Computed values

| compound | space group | system | theory | remark | electron effective mass [m₀] | lab value |
|---|---|---|---|---|---|---|
| pyrite-type PtN2 | - | +1.6% biaxial strain in the (001) plane | TASK | - | 0.49 | - |
| Cd2HgSSe2 | Cmc2_1, no. 36 | - | r²SCAN | - | 0.07 | - |
| Ba3SrGe2O6 | P-3m1, no. 164 | +2% biaxial strain in the (10-10) plane, other dimensions held | rev-vdW-DF2 | doubtful | 0.76 | - |
| Mg2CdSnO4 | Imm2, no. 44 | - | SCAN | doubtful | 0.85 | - |
| C14H8Fe2N6O4S4 | P-1 | at 6 GPa | rVV10 | doubtful: the cell isn't fully relaxed | 4.76 | - |
| Cd4SnSiO8 | P2/m, no. 10 | at 1.5 GPa | LAK | - | 0.20 | - |
| C3H5N9 | P-1 | +3% biaxial strain in the (001) plane | r2SCAN+D3(BJ) | doubtful: the cell isn't fully relaxed | 2.42 | - |
| Ga5AlP2As4 | Pmm2, no. 25 | +3.6% shear strain between [010] and [001] | optB88-vdW | - | 0.06 | - |
| C9H5N | P-1, no. 2 | -1.5% biaxial strain in the (001) plane | AK13 | - | 4.79 | - |
| C5FeO5 | C2/c | +2% biaxial strain in the (001) plane, other dimensions held | r2SCAN+rVV10 | - | 3.83 | - |
| MgCdZnHgTe4 | Pmm2, no. 25 | +2% uniaxial strain along [010] | PBEsol | - | 0.07 | - |
| Ca3Al3Sn2SbO14 | P321, no. 150 | - | PBEsol | - | 0.39 | - |
| Ba2ZrTiO6 | P4/mmm, no. 123 | - | PBEsol | doubtful | 0.67 | - |
| SnBr4 | C2/c | at 8 GPa | rVV10 | - | 0.30 | - |
| GeSi5 | P-3m1, no. 164 | +1% uniaxial strain along [0001] | GLLB-SC | - | 0.27 | - |
| Ag2SnCl6 | R-3 | -2% biaxial strain in the (0001) plane | rev-vdW-DF2 | - | 0.49 | - |
| HgS | P3m1 | - | HISS+SOC | - | 0.07 | HgS (zinc blende, F-43m): electron mass 0.05 m_e |
| ZrPtS4 | P2/m, no. 10 | +0.5% uniaxial strain along [001] | optB88-vdW | - | 0.44 | - |
| orthorhombic ZnGeN2 | - | +2% uniaxial strain along [001] | PBEsol | - | 0.17 | - |
| CdAl2O4 | Imma | +3% biaxial strain in the (001) plane | HSE06 | - | 0.31 | - |
| Ag2B2SSe3 | P1, no. 1 | P1 order with 50% unlike pairs | r²SCAN | - | 0.37 | - |
| CdSiCl6 | R-3, no. 148 | - | MS2 | - | 0.51 | - |
| Rb2PdF3Cl | Amm2, no. 38 | - | PBEsol | doubtful | 2.04 | - |
| C12H10Cl2CdN2O4 | P-1 | - | vdW-DF3-opt2 | - | 5.97 | - |
| Bi2ScSbTe6 | Pm | - | TASK | doubtful | 0.38 | - |
| InAl3BP5 | Cm, no. 8 | - | SCAN | - | 0.44 | - |
| CdGeCl6 | R-3, no. 148 | - | PBEsol | - | 0.45 | - |
| PbGeTeO6 | P-6c2, no. 188 | - | r²SCAN | - | 0.41 | - |
| alpha-AgSbS2 | C2/c, no. 15 | +2.4% biaxial strain in the (100) plane, other dimensions held | PBEsol | - | 0.66 | - |
| CsRbCu4Cl4I2 | Pm, no. 6 | - | PBEsol | - | 0.37 | - |
| Be2STe | I-42d, no. 122 | - | TASK | doubtful | 0.34 | - |
| arsenopyrite-type IrN2 | - | -0.75% biaxial strain in the (100) plane | TM | - | 1.55 | - |